Compound	Symmetry	Method	Mean atomic volume [A^3/atom]
BaFe2TiO6	C2/m	r²SCAN+U	13